First-principles data

crystal  symmetry  functional  result
C6 Lu1 Y2  #139  DFT (r2SCAN)  CIE L* 97; minimum plasma frequency over polarization directions 6.46 eV
Ca1 Ga4  #139  DFT (r2SCAN)  CIE L* 82; minimum plasma frequency over polarization directions 2.93 eV; localised surface plasmon Q factor (−ε_1/ε_2) for 633 nm light 0.00